Calculated properties

r²SCAN+rVV10 predicts that the etch step (*O)2SiF2 + HCOOH(g) → (*O)SiF2(OCHO) + *OH (HCOOH breaking the Si-O back bond; once the site has reacted with 1 HF) on SiO2 (amorphous, OH surface density 4.1/nm²) (1.45 nm² slab cell, reaction at the Si with starting bonds of 1.57 and 1.58 Å to F and 1.60 and 1.61 Å to O, of which the 1.61 Å one is cleaved) (remark: not checked against measurements; one patch of a glass that a learned potential made; one site of one small amorphous model; the surface is metastable, as it has a lower form) has a reactant adsorption energy (negative if bound) of -0.70 eV, a reaction energy from separated reactants to product of 0.08 eV and a reaction energy ΔE at the best site identified (product minus isolated reactants) of -0.34 eV.
HISS predicts that a H interstitial defect adjacent to a F-on-O substitution in baddeleyite-type HfO2 (on O bonded to 3 Hf at 2.08 Å on average, magnetization 1 μB per cell at charge +1 and 0 μB per cell at charge 0, not the lowest-energy form at charge +1) (remark: one charge is never the lowest (negative U); this method missed its lab check) has a (+/0) CTL above the VBM of 2.78 eV and a (+/0) CTL below the CBM of 3.79 eV.
scalar-relativistic r²SCAN predicts that a two-atom system of uncharged Zr and Tl in free space (lowest state found, impact parameter b = 0, vs. Ecm) (remark: not checked against measurements) has a classical turning point at 300 eV of 0.984 Å, a classical turning point at 1000 eV of 0.736 Å and a classical turning point at 3000 eV of 0.535 Å.
LAK on r²SCAN geometries predicts that an O atom (bonded to 1 In and 3 Zn at 1.93 to 2.17 Å) in InGaZnO4 (amorphous, quench rate = 3 K/ps) (sample 8, generated by quenching, no defect introduced) (remark: such values missed their lab check; a learned potential made the glass) has a nuclear quadrupole coupling constant C_Q of ¹⁷O of -1.67 MHz.